Computed values

At the r²SCAN+rVV10 level, an isolated Co adatom on Ru(0001) whose top layer contains Au at a fraction of 1/4 (remark: the slab's magnetism may be an artefact; the added element's arrangement is assumed) shows a closest Ru separation at the diffusion saddle point (lowest-barrier hop) of 2.32 angstrom, an adatom height at the transition state of the easiest hop, relative to the clean surface's outermost atom of 1.77 angstrom, a Bader charge at the saddle point for the most favorable hop of 0.35 e and a magnitude of the adatom's Hirshfeld magnetic moment (spin only) at the easiest hop's transition state of 2.24 μ_B.